Simulation summary

r2SCAN with HSE06 band edges gives Pt2Ga3 on InGaP2(001) (remark: this method failed its lab check) a Schottky barrier height for electrons of 0.91 eV and a Schottky barrier height for holes of 0.83 eV.
r2SCAN+rVV10 with HSE06 band edges gives tetragonal platinum(II) sulfide (101) covered by hexagonal Ta2GaC (0001) (remark: this method failed a lab check: a barrier's change between two metals on one substrate) a Schottky barrier height for electrons of 0.87 eV and a Schottky barrier height for holes of 0.70 eV.
r2SCAN+rVV10 with HSE06 band edges predicts that Ti-terminated calcium titanate (010) (orthorhombic perovskite type) covered by titanium nitride (001) has a Schottky barrier height for electrons of 0.17 eV.
r2SCAN+rVV10 with HSE06 band edges predicts that cubic Mg3NF3 (100) covered by cubic YZn (110) (remark: this method failed a lab check: a barrier's change between two metals on one substrate) has a Schottky barrier height for electrons of 2.00 eV and a Schottky barrier height for holes of 3.48 eV.
r2SCAN with HSE06 band edges predicts that LaPt5/aluminum phosphide (110) (remark: this method failed its lab check) has a Schottky barrier height for electrons of 0.85 eV and a Schottky barrier height for holes of 1.41 eV.
r2SCAN+rVV10 with HSE06 band edges predicts that silicon carbide (110) (F-43m) covered by orthorhombic CaAg (010) (remark: this method failed a lab check: a barrier's change between two metals on one substrate) has a Schottky barrier height for electrons of 0.82 eV and a Schottky barrier height for holes of 1.41 eV.
r2SCAN+rVV10 with HSE06 band edges gives carbon (001) (diamond structure) covered by palladium (111) a Schottky barrier height for electrons of 4.34 eV.
r2SCAN with HSE06 band edges gives scandium phosphide/6H-SiC (000-1) (remark: this method failed its lab check) a Schottky barrier height for electrons of 1.84 eV and a Schottky barrier height for holes of 1.07 eV.
r2SCAN with HSE06 band edges gives osmium diboride/α-Ga2O3 (0001) (remark: this method failed its lab check) a Schottky barrier height for electrons of 0.45 eV and a Schottky barrier height for holes of 4.17 eV.
r2SCAN with HSE06 band edges predicts that tin/germanium (110) has a Schottky barrier height for electrons of 0.64 eV and a Schottky barrier height for holes of 0.01 eV.
r2SCAN+rVV10 with HSE06 band edges predicts that tetragonal InGaAs2 (100) [zincblende (110)] covered by cubic cobalt monosilicide (100) (remark: this method failed a lab check: a barrier's change between two metals on one substrate) has a Schottky barrier height for electrons of -0.03 eV and a Schottky barrier height for holes of 0.58 eV.
r2SCAN with HSE06 band edges gives Ti2In5/aluminum nitride (10-10) (remark: this method failed its lab check) a Schottky barrier height for electrons of 2.30 eV and a Schottky barrier height for holes of 3.31 eV.